Relaxed structures from a DFT study of SiH3(NEt2) adsorbed on bare monoclinic ZrO2(-111)

They can include metastable forms and reference structures, such as a clean host or a free molecule. Learned potentials proposed many of the starting structures, and made any amorphous part.

A slab (C4H13NO72SiZr36), relaxed in r2SCAN+rVV10 with the first 36 atoms held:
127
Lattice="11.9703 0 0 -4.9808 11.1149 0 0 0 30" pbc="T T F"
O 8.003 3.232 5
O 2.352 6.937 5
O -3.298 10.642 5
O 10.682 0.442 5.446
O 5.032 4.147 5.446
O -0.619 7.852 5.446
O 4.436 0.532 5.537
O -1.214 4.237 5.537
O 5.106 7.942 5.537
O 8.232 0.659 5.926
Zr 9.528 2.347 5.899
O 2.582 4.364 5.926
Zr 3.877 6.052 5.899
O -3.069 8.069 5.926
Zr -1.773 9.757 5.899
O 1.8 2.027 6.142
O 8.12 5.732 6.142
O 2.47 9.437 6.142
Zr 3.832 2.599 6.155
Zr -1.819 6.304 6.155
Zr 4.501 10.009 6.155
Zr 6.307 0.128 6.431
Zr 0.589 0.353 6.428
Zr 0.657 3.833 6.431
Zr 6.909 4.058 6.428
Zr 6.976 7.538 6.431
Zr 1.258 7.763 6.428
O 5.876 2.143 6.948
O 0.226 5.848 6.948
O 6.546 9.553 6.948
O -0.562 2.257 7.149
O 5.758 5.962 7.149
O 0.108 9.667 7.149
O 8.593 3.098 7.498
O 2.943 6.803 7.498
O -2.708 10.508 7.498
O 3.774 2.964 8.142
O -1.885 6.638 8.129
O 4.441 10.354 8.141
O 6.696 0.21 8.514
O 1.04 3.908 8.52
O 7.355 7.624 8.503
O 0.248 0.31 8.739
O 6.562 4.006 8.735
O 0.915 7.714 8.733
Zr 6.204 9.476 9.049
Zr 5.533 2.075 9.052
Zr -0.092 5.77 9.059
O 4.257 0.472 9.201
O 4.919 7.883 9.233
Zr -0.284 2.292 9.323
O -1.385 4.171 9.273
Zr 6.049 5.997 9.284
Zr 0.398 9.696 9.284
Zr 8.614 3.6 9.515
Zr 2.957 7.286 9.537
Zr -2.677 11.002 9.485
O 9.72 1.72 9.567
O 4.103 5.426 9.597
O -1.564 9.141 9.57
Zr -2.853 7.54 9.736
Zr 8.449 0.128 9.757
Zr 2.8 3.862 9.776
O 1.81 1.888 10.071
O 8.098 5.59 10.068
O 2.459 9.283 10.085
O 7.294 1.983 10.306
O 1.658 5.683 10.293
O -4.006 9.388 10.287
O -1.093 6.712 10.611
O 4.565 2.949 10.678
O 5.259 10.388 10.668
O 6.071 6.51 11.306
O 0.425 10.2 11.308
O -0.285 2.598 11.374
O -2.4 11.03 11.621
O 8.92 3.631 11.674
O 3.23 7.31 11.714
O -3.188 7.463 11.837
O 8.119 0.048 11.852
O 2.448 3.742 11.882
Zr 1.521 1.744 12.244
Zr 7.686 2.045 12.391
Zr 7.731 5.545 12.367
Zr 2.118 9.222 12.354
Zr -3.616 9.462 12.373
O 0.008 5.151 12.54
Zr 2.011 5.744 12.522
O 6.55 3.858 12.644
Zr -1.155 6.993 12.597
O 0.87 7.547 12.63
Zr 5.2 10.724 12.649
Zr 4.516 3.288 12.664
O 0.27 0.161 12.76
O 5.788 1.517 12.935
Zr -1.261 3.591 12.925
Zr 5.133 7.251 12.901
O 6.432 8.941 12.858
Zr -0.496 10.926 12.917
O 3.992 5.315 13.227
O 3.332 1.678 13.3
O 9.562 1.653 13.302
O -2.372 5.478 13.327
O -1.745 9.075 13.261
O 3.998 9.186 13.33
O 0.531 2.689 13.831
O 6.66 6.375 13.807
O 1.023 10.025 13.808
H -0.632 6.12 14.779
H 3.106 7.585 14.81
H -0.752 4.144 14.859
N 1.353 5.52 14.982
H 0.517 7.472 15.043
H 2.368 3.344 15.126
Si 0.896 3.713 15.107
C 0.249 6.454 15.341
H 3.33 5.123 15.528
C 3.011 7.212 15.835
C 2.53 5.775 15.866
H 3.991 7.287 16.311
H 2.341 7.912 16.337
H 0.498 3.307 16.486
C -0.183 6.437 16.801
H 2.296 5.488 16.899
H -1.065 7.07 16.915
H -0.447 5.43 17.124
H 0.589 6.826 17.466

A slab (C4H13NO72SiZr36), relaxed in r2SCAN+rVV10 with the first 36 atoms held:
127
Lattice="11.9703 0 0 -4.9808 11.1149 0 0 0 30" pbc="T T F"
O 8.003 3.232 5
O 2.352 6.937 5
O -3.298 10.642 5
O 10.682 0.442 5.446
O 5.032 4.147 5.446
O -0.619 7.852 5.446
O 4.436 0.532 5.537
O -1.214 4.237 5.537
O 5.106 7.942 5.537
O 8.232 0.659 5.926
Zr 9.528 2.347 5.899
O 2.582 4.364 5.926
Zr 3.877 6.052 5.899
O -3.069 8.069 5.926
Zr -1.773 9.757 5.899
O 1.8 2.027 6.142
O 8.12 5.732 6.142
O 2.47 9.437 6.142
Zr 3.832 2.599 6.155
Zr -1.819 6.304 6.155
Zr 4.501 10.009 6.155
Zr 6.307 0.128 6.431
Zr 0.589 0.353 6.428
Zr 0.657 3.833 6.431
Zr 6.909 4.058 6.428
Zr 6.976 7.538 6.431
Zr 1.258 7.763 6.428
O 5.876 2.143 6.948
O 0.226 5.848 6.948
O 6.546 9.553 6.948
O -0.562 2.257 7.149
O 5.758 5.962 7.149
O 0.108 9.667 7.149
O 8.593 3.098 7.498
O 2.943 6.803 7.498
O -2.708 10.508 7.498
O 3.766 2.929 8.138
O -1.878 6.648 8.14
O 4.441 10.358 8.137
O 6.686 0.205 8.518
O 1.039 3.922 8.507
O 7.362 7.616 8.513
O 0.243 0.301 8.734
O 6.562 4.005 8.733
O 0.915 7.719 8.739
Zr -0.111 5.77 9.048
Zr 6.206 9.478 9.047
Zr 5.552 2.067 9.057
O -1.403 4.181 9.223
O 4.928 7.878 9.225
O 4.265 0.466 9.284
Zr -0.272 2.292 9.281
Zr 6.044 5.988 9.29
Zr 0.382 9.699 9.333
Zr 8.608 3.591 9.534
Zr 2.966 7.303 9.497
Zr -2.687 11.007 9.511
O 9.748 1.724 9.593
O 4.077 5.436 9.566
O -1.584 9.127 9.569
Zr 8.454 0.148 9.754
Zr 2.799 3.839 9.752
Zr -2.854 7.525 9.758
O 1.784 1.885 10.067
O 8.098 5.58 10.079
O 2.461 9.302 10.084
O 7.298 1.972 10.3
O 1.645 5.693 10.296
O -4.007 9.383 10.296
O 4.581 3.015 10.637
O -1.063 6.68 10.668
O 5.245 10.36 10.658
O -0.242 2.816 11.291
O 6.041 6.425 11.331
O 0.362 9.998 11.393
O 3.234 7.351 11.641
O 8.863 3.618 11.691
O -2.401 11.036 11.669
O 8.124 0.032 11.839
O 2.47 3.769 11.846
O -3.205 7.429 11.851
Zr 2.158 9.2 12.291
Zr 1.407 1.847 12.356
Zr 7.746 5.502 12.392
Zr 2.035 5.775 12.388
Zr -3.638 9.44 12.367
Zr 7.678 2.006 12.469
O 0.23 0.15 12.643
O 5.644 1.456 12.643
Zr 4.512 3.276 12.624
Zr -1.131 6.995 12.649
Zr 5.188 10.706 12.643
O 6.543 3.805 12.782
O 0.108 5.243 12.836
O 0.93 7.596 12.831
Zr -1.195 3.542 12.889
Zr 5.134 7.225 12.928
O 6.434 8.922 12.887
Zr -0.663 10.968 12.942
O 9.688 1.637 13.17
O -1.755 9.032 13.239
O 3.272 1.768 13.317
O 3.893 5.386 13.283
O 3.988 9.132 13.344
O -2.333 5.451 13.357
O 0.347 2.683 13.794
O 6.666 6.358 13.819
O 1.268 10.298 13.819
H 7.598 1.02 14.308
H 1.781 0.28 15.059
Si 6.308 0.367 15.055
N -0.502 10.963 15.32
H 5.908 1.794 15.351
H 0.126 8.969 15.356
H 3.744 1.772 15.634
H -1.582 9.173 15.676
C -0.594 9.587 15.894
C 2.156 0.408 16.08
C 3.629 0.785 16.078
H 2.075 10.941 16.218
H 1.562 1.206 16.528
H -3.021 10.602 16.631
H 3.989 0.866 17.111
C -0.33 9.492 17.392
H -0.286 8.439 17.676
H 0.618 9.954 17.669
H -1.121 9.955 17.984

A slab (C4H13NO72SiZr36), relaxed in r2SCAN+rVV10 with the first 36 atoms held:
127
Lattice="11.9703 0 0 -4.9808 11.1149 0 0 0 30" pbc="T T F"
O 8.003 3.232 5
O 2.352 6.937 5
O -3.298 10.642 5
O 10.682 0.442 5.446
O 5.032 4.147 5.446
O -0.619 7.852 5.446
O 4.436 0.532 5.537
O -1.214 4.237 5.537
O 5.106 7.942 5.537
O 8.232 0.659 5.926
Zr 9.528 2.347 5.899
O 2.582 4.364 5.926
Zr 3.877 6.052 5.899
O -3.069 8.069 5.926
Zr -1.773 9.757 5.899
O 1.8 2.027 6.142
O 8.12 5.732 6.142
O 2.47 9.437 6.142
Zr 3.832 2.599 6.155
Zr -1.819 6.304 6.155
Zr 4.501 10.009 6.155
Zr 6.307 0.128 6.431
Zr 0.589 0.353 6.428
Zr 0.657 3.833 6.431
Zr 6.909 4.058 6.428
Zr 6.976 7.538 6.431
Zr 1.258 7.763 6.428
O 5.876 2.143 6.948
O 0.226 5.848 6.948
O 6.546 9.553 6.948
O -0.562 2.257 7.149
O 5.758 5.962 7.149
O 0.108 9.667 7.149
O 8.593 3.098 7.498
O 2.943 6.803 7.498
O -2.708 10.508 7.498
O 3.774 2.963 8.142
O -1.885 6.637 8.129
O 4.44 10.354 8.141
O 6.696 0.21 8.514
O 1.04 3.907 8.521
O 7.355 7.623 8.503
O 0.248 0.309 8.739
O 6.562 4.006 8.735
O 0.915 7.714 8.733
Zr 6.204 9.475 9.049
Zr 5.534 2.075 9.052
Zr -0.092 5.769 9.059
O 4.257 0.472 9.202
O 4.918 7.883 9.234
Zr -0.285 2.291 9.323
O -1.386 4.171 9.274
Zr 6.048 5.997 9.284
Zr 0.397 9.696 9.284
Zr 8.614 3.599 9.515
Zr 2.957 7.286 9.537
Zr -2.677 11.002 9.485
O 9.72 1.719 9.567
O 4.102 5.426 9.597
O -1.564 9.14 9.569
Zr -2.854 7.539 9.736
Zr 8.449 0.128 9.757
Zr 2.8 3.861 9.776
O 1.81 1.887 10.071
O 8.098 5.59 10.068
O 2.458 9.282 10.086
O 7.294 1.983 10.306
O 1.658 5.683 10.294
O -4.006 9.387 10.287
O -1.094 6.712 10.612
O 4.565 2.948 10.677
O 5.259 10.388 10.668
O 6.07 6.508 11.307
O 0.424 10.197 11.309
O -0.286 2.597 11.374
O -2.4 11.03 11.621
O 8.92 3.631 11.674
O 3.229 7.309 11.714
O -3.189 7.463 11.837
O 8.119 0.047 11.853
O 2.448 3.74 11.881
Zr 1.52 1.743 12.244
Zr 7.686 2.044 12.391
Zr 7.731 5.544 12.367
Zr 2.117 9.221 12.355
Zr -3.617 9.461 12.373
O 0.008 5.15 12.541
Zr 2.011 5.743 12.522
O 6.55 3.857 12.645
Zr -1.155 6.993 12.597
O 0.87 7.545 12.633
Zr 5.2 10.723 12.649
Zr 4.517 3.287 12.664
O 0.27 0.159 12.76
O 5.788 1.515 12.935
Zr -1.262 3.59 12.925
Zr 5.132 7.25 12.902
O 6.431 8.94 12.859
Zr -0.496 10.925 12.917
O 3.992 5.312 13.227
O 3.332 1.677 13.301
O 9.562 1.651 13.301
O -2.372 5.477 13.327
O -1.746 9.074 13.261
O 3.997 9.185 13.331
O 0.53 2.687 13.83
O 6.66 6.374 13.808
O 1.023 10.024 13.809
H -0.63 6.117 14.783
H 3.109 7.573 14.806
H -0.755 4.141 14.859
N 1.354 5.513 14.984
H 0.521 7.466 15.048
H 2.364 3.333 15.136
Si 0.894 3.707 15.11
C 0.252 6.448 15.345
H 3.331 5.112 15.528
C 3.017 7.202 15.832
C 2.533 5.766 15.866
H 3.999 7.275 16.305
H 2.35 7.903 16.335
H 0.489 3.301 16.487
C -0.179 6.432 16.806
H 2.301 5.481 16.899
H -1.059 7.068 16.92
H -0.445 5.425 17.13
H 0.595 6.818 17.47

A slab (C4H13NO72SiZr36), relaxed in r2SCAN+rVV10 with the first 36 atoms held:
127
Lattice="11.9703 0 0 -4.9808 11.1149 0 0 0 30" pbc="T T F"
O 8.003 3.232 5
O 2.352 6.937 5
O -3.298 10.642 5
O 10.682 0.442 5.446
O 5.032 4.147 5.446
O -0.619 7.852 5.446
O 4.436 0.532 5.537
O -1.214 4.237 5.537
O 5.106 7.942 5.537
O 8.232 0.659 5.926
Zr 9.528 2.347 5.899
O 2.582 4.364 5.926
Zr 3.877 6.052 5.899
O -3.069 8.069 5.926
Zr -1.773 9.757 5.899
O 1.8 2.027 6.142
O 8.12 5.732 6.142
O 2.47 9.437 6.142
Zr 3.832 2.599 6.155
Zr -1.819 6.304 6.155
Zr 4.501 10.009 6.155
Zr 6.307 0.128 6.431
Zr 0.589 0.353 6.428
Zr 0.657 3.833 6.431
Zr 6.909 4.058 6.428
Zr 6.976 7.538 6.431
Zr 1.258 7.763 6.428
O 5.876 2.143 6.948
O 0.226 5.848 6.948
O 6.546 9.553 6.948
O -0.562 2.257 7.149
O 5.758 5.962 7.149
O 0.108 9.667 7.149
O 8.593 3.098 7.498
O 2.943 6.803 7.498
O -2.708 10.508 7.498
O 3.779 2.958 8.132
O -1.873 6.658 8.134
O 4.438 10.38 8.148
O 6.706 0.214 8.517
O 1.035 3.92 8.506
O 7.362 7.62 8.511
O 0.238 0.307 8.738
O 6.565 3.999 8.743
O 0.919 7.72 8.737
Zr -0.112 5.77 9.045
Zr 6.199 9.485 9.05
Zr 5.554 2.061 9.056
O 4.253 0.472 9.187
O -1.408 4.178 9.225
O 4.923 7.878 9.191
Zr -0.274 2.295 9.3
Zr 6.043 5.987 9.284
Zr 0.396 9.705 9.281
Zr 8.612 3.581 9.536
Zr 2.973 7.316 9.51
Zr -2.684 11.025 9.507
O 9.741 1.721 9.62
O 4.091 5.425 9.597
O -1.56 9.131 9.6
Zr 2.798 3.826 9.741
Zr -2.853 7.544 9.739
Zr 8.454 0.135 9.805
O 1.789 1.892 10.057
O 8.111 5.58 10.074
O 2.457 9.312 10.097
O 7.294 1.971 10.33
O 1.645 5.681 10.284
O -4.008 9.401 10.286
O 4.545 2.936 10.651
O -1.083 6.653 10.658
O 5.224 10.326 10.683
O -0.223 2.817 11.303
O 6.077 6.496 11.304
O 0.413 10.222 11.29
O 3.275 7.32 11.626
O -2.397 11.049 11.642
O 8.901 3.636 11.742
O -3.191 7.481 11.827
O 2.469 3.768 11.852
O 8.146 0.078 11.955
Zr 7.771 5.549 12.348
Zr 1.406 1.846 12.383
Zr 2.058 5.783 12.352
Zr 2.105 9.256 12.362
Zr -3.611 9.478 12.362
Zr 7.64 2.084 12.492
Zr 4.483 3.3 12.63
O 6.509 3.875 12.591
Zr -1.133 7.082 12.624
O 0.908 7.604 12.597
O 0.245 0.134 12.727
Zr 5.216 10.587 12.705
O 5.717 1.527 12.802
Zr -1.129 3.716 12.902
O 0.148 5.32 12.929
Zr 5.127 7.197 12.911
O 6.446 8.888 12.881
Zr -0.541 10.967 12.872
O 9.824 1.632 13.155
O 3.906 5.37 13.284
O -2.317 5.561 13.32
O -1.75 9.082 13.266
O 3.297 1.75 13.36
O 3.967 9.05 13.354
O 0.372 2.718 13.801
O 6.669 6.319 13.808
O 0.97 10.055 13.78
H 9.924 3.307 14.694
H 9.754 0.109 14.838
Si 9.704 1.714 14.845
H 7.906 4.063 14.948
N 7.921 1.955 15.004
H 5.479 2.926 14.982
H 2.516 11.023 15.174
H 6.168 0.94 15.584
C 7.527 3.272 15.596
C 7.247 0.825 15.701
H 5.776 4.507 15.735
C 6.026 3.447 15.774
H 10.523 1.771 16.088
H 8.028 3.417 16.561
H 5.66 3.028 16.712
C 7.612 0.694 17.172
H 8.684 0.534 17.303
H 2.112 10.947 17.594
H 7.326 1.572 17.754

A slab (C4H13NO72SiZr36), relaxed in r2SCAN+rVV10 with the first 36 atoms held:
127
Lattice="11.9703 0 0 -4.9808 11.1149 0 0 0 30" pbc="T T F"
O 8.003 3.232 5
O 2.352 6.937 5
O -3.298 10.642 5
O 10.682 0.442 5.446
O 5.032 4.147 5.446
O -0.619 7.852 5.446
O 4.436 0.532 5.537
O -1.214 4.237 5.537
O 5.106 7.942 5.537
O 8.232 0.659 5.926
Zr 9.528 2.347 5.899
O 2.582 4.364 5.926
Zr 3.877 6.052 5.899
O -3.069 8.069 5.926
Zr -1.773 9.757 5.899
O 1.8 2.027 6.142
O 8.12 5.732 6.142
O 2.47 9.437 6.142
Zr 3.832 2.599 6.155
Zr -1.819 6.304 6.155
Zr 4.501 10.009 6.155
Zr 6.307 0.128 6.431
Zr 0.589 0.353 6.428
Zr 0.657 3.833 6.431
Zr 6.909 4.058 6.428
Zr 6.976 7.538 6.431
Zr 1.258 7.763 6.428
O 5.876 2.143 6.948
O 0.226 5.848 6.948
O 6.546 9.553 6.948
O -0.562 2.257 7.149
O 5.758 5.962 7.149
O 0.108 9.667 7.149
O 8.593 3.098 7.498
O 2.943 6.803 7.498
O -2.708 10.508 7.498
O 3.778 2.97 8.135
O -1.868 6.673 8.137
O 4.435 10.375 8.145
O 6.702 0.212 8.521
O 1.05 3.92 8.509
O 7.362 7.629 8.512
O 0.25 0.314 8.729
O 6.543 4.008 8.748
O 0.925 7.729 8.739
Zr -0.11 5.768 9.041
Zr 6.199 9.491 9.041
O 4.246 0.463 9.148
Zr 5.553 2.063 9.066
O -1.393 4.179 9.206
O 4.918 7.879 9.189
Zr -0.294 2.309 9.308
Zr 6.053 5.998 9.305
Zr 0.396 9.712 9.288
Zr 8.585 3.591 9.518
Zr 2.973 7.326 9.52
Zr -2.675 11.01 9.481
O 9.737 1.72 9.598
O 4.097 5.423 9.639
O -1.549 9.139 9.64
Zr 2.806 3.839 9.738
Zr 8.447 0.158 9.804
Zr -2.863 7.527 9.751
O 1.78 1.888 10.078
O 8.111 5.603 10.07
O 2.449 9.319 10.12
O 7.291 1.979 10.331
O 1.644 5.692 10.292
O -3.997 9.404 10.285
O 4.475 2.841 10.672
O -1.075 6.644 10.664
O 5.24 10.339 10.666
O 6.085 6.553 11.31
O 0.447 10.324 11.308
O -0.238 2.766 11.352
O 9.004 3.627 11.598
O 3.27 7.345 11.649
O -2.387 11.1 11.632
O -3.178 7.491 11.848
O 8.177 0.116 11.948
O 2.432 3.757 11.873
Zr 1.465 1.789 12.231
O 6.433 3.918 12.302
Zr -3.592 9.479 12.344
Zr 7.761 5.519 12.429
Zr 2.032 5.784 12.361
Zr 2.126 9.291 12.374
Zr 7.642 2.172 12.513
Zr 4.482 3.343 12.636
Zr -1.108 7.104 12.612
O 0.915 7.621 12.627
O 0.274 0.165 12.669
Zr 5.203 10.611 12.667
Zr -1.327 3.751 12.839
Zr 5.134 7.226 12.9
O 6.468 8.911 12.89
Zr -0.497 11.016 12.91
O 0.15 5.258 12.963
O 5.734 1.645 13.073
O -1.712 9.133 13.25
O 3.893 5.363 13.279
O -2.282 5.59 13.308
O 9.838 1.49 13.449
O 3.211 1.751 13.4
O 3.978 9.099 13.381
O 6.627 6.308 13.841
O 1.008 10.109 13.808
O 0.091 2.518 13.962
Si 11.026 1.469 14.732
H 5.936 11.068 14.823
H 7.538 9.671 14.989
H 1.519 1.204 15.505
H -2.77 10.04 15.533
H 10.28 2.083 15.857
H 1.962 3.558 15.887
C -3.791 9.826 15.86
H 0.26 3.999 15.965
N 0.683 1.142 16.089
H -3.766 8.88 16.402
C 1.088 3.592 16.541
C -4.332 10.928 16.746
H 6.599 10.729 17.026
C 0.781 2.221 17.11
H 1.306 4.272 17.366
H -0.166 2.227 17.656
H -3.749 10.976 17.671
H 1.566 1.937 17.819
